Computed values

According to r2SCAN, Hf5N5SO [Cm] has a ρ of 10.83 g/cm³, an avg. NN distance r_NN of 2.193 angstrom, a cell length a of 10.51 angstrom, a b-axis length of 3.051 angstrom, a cell length c of 10.21 angstrom and a β angle of the conventional unit cell of 108.9 °.

According to MACE-MPA-0 (machine-learned potential), the (10-10) surface of PtAu [R-3m] (4.1 Å film) has a surface energy γ of 1.18 J/m².

At the MACE-MPA-0 (machine-learned potential) level, Al3InSb2As2 [Cmm2] shows a cell volume per atom of 27.9 Å3/atom.

At the PBE level, a sheet of WMoO4 [Cm] (1 layer) (remark: doubtful: it includes the strain energy of another functional's geometry) shows an E_form of -1.92 eV atom⁻¹.

According to SevenNet-l3i5 (machine-learned potential), the GeSiO4(100) surface [Pmn21] (5.5 Å film) has a surface energy γ of 0.72 J/m².

At the r2SCAN level, the B2 IrGa(110) surface (4.3 Å film) shows a work function of 4.98 eV.

At the vdW-DF2 level, a 2D form of NbMoSe4 [Pmmn] (2 layers) shows a work function of 5.88 eV.

According to PBEsol, the point defect Sb_Sn (next to 3 Au, 2 Pd and 2 Sn) in InPdAu3Sn3 [Pm] (16.7% Sb) has a cell length a of 5.460 angstrom, a b-axis length of 4.311 angstrom, a cell length c of 14.64 angstrom, an average distance from the impurity site to the 7 nearest atoms of 2.936 angstrom and a lattice volume change on a per-atom basis of -0.022 %.

According to HSE06, a 2D form of InSbSeTe2 [R3m] (2 layers) (remark: doubtful) has a valence band maximum below the vacuum level of 5.43 eV.

At the r2SCAN level, a 2D form of TaNbS4 shows a mean 2D Young's modulus of 104.4 N/m.

According to SevenNet-0+D3(BJ) (machine-learned potential), Hf2ZrS6 [P-31m] has a cell volume per atom of 21.6 Å3/atom.

According to HSE03, RuNbO4 [F222] has a maximum site-projected spin moment of 0.632 Bohr magnetons.

According to revPBE, Zn4Se3S [P-43m] has a calculated E_g of 1.43 eV.

At the r2SCAN level, the (11-20) surface of Pb5S3Se2 [R-3m] (6.3 Å film) (remark: doubtful: it includes the strain energy of another functional's geometry) shows a surface energy γ of 0.61 J/m².

According to r2SCAN, the point defect Al_Nb in WNbO4 [P-6m2] (1 in 4) has a DOS near E_F (about ±0.4 eV) of 0.132 states/eV per atom.

According to PBEsol, Sn2InSbSe5 [Cm] has a DOS near E_F (about ±0.4 eV) of 0.271 states/eV per atom and a ΔE_mix vs. Cm Sn2Sb2Se5 and Cm Sn2In2Se5 of 6.904 meV/atom.

At the PBEsol level, Cs2TeBr3Cl3 [Fmm2] shows a bulk elastic modulus of 11 GPa.

At the PBE level, the (110) surface of CoAgAl2 [P4mm] (9.0 Å film) (remark: doubtful: it includes the strain energy of another functional's geometry) shows a surface energy γ of 1.01 J/m².

According to r2SCAN, a sheet of beta-GaS [P63/mmc] (1 layer) has an electron affinity of 3.69 eV.

According to SevenNet-0 (machine-learned potential), IrCuAl4 [I422] has an E_form of -0.52 eV atom⁻¹.

At the PBE+D4 level, BaSrNF [R3m] (remark: doubtful) shows a reciprocal of the direction-averaged inverse hole effective mass of 3.876 m₀.

At the PBEsol level, the neutral point defect V_Si (site 4 of 4) in ZrTiSi4 [Amm2] (30-atom cell, from the pure elements) shows a formation energy of 1.77 eV.

According to PBEsol, the (11-20) surface of NiAl6 [R-3m] (4.2 Å film) has a work function of 4.34 eV.

At the HSE06@PBE level, a sheet of SnGeSb4Te8 [C2/m] (2 layers) shows a calculated E_g of 0.59 eV.

At the PET-OMat-S (machine-learned potential) level, AlB2 [P6/mmm] shows an E_form of -0.03 eV atom⁻¹. Experimentally, it has a formation enthalpy of -67 kJ/mol (hexagonal).

According to PW91, the TiGeSi(100) surface [Fdd2] (6.2 Å film) has a calculated E_g of 0.00 eV.

At the PBE+D3(BJ) level, a sheet of ZrMoS4 [Pmma] (2 layers) shows a DOS near E_F (about ±0.2 eV) of 0.545 states/eV per atom.

At the PBEsol level, the neutral point defect B_i in WGe2 [I4/mmm] (27-atom cell) shows a DOS near E_F (about ±0.4 eV) of 0.274 states/eV per atom.

At the PBEsol level, MoSi2-type Hf2Cu [I4/mmm] shows a DOS near E_F (about ±0.2 eV) of 0.498 states/eV per atom and an average electron speed at the Fermi level of 4.059 10⁵ m/s.

At the MACE-MPA-0 (machine-learned potential) level, Nb8FeCoSi2 [P422] shows a v_t (polycrystal) of 3.336 km s⁻¹ and a Debye temperature from elastic wave velocities of 438.9 K.

According to PBE, the (001) surface of LiAlO2 [P41212] (9.4 Å film) has a valence band maximum below the vacuum level of 6.40 eV.

At the PBEsol level, the point defect Sn_Nb (site 4 of 5) in Zr2TaNb5N5 [Pmm2] (1 in 10) shows a DOS near E_F (about ±0.4 eV) of 0.567 states/eV per atom.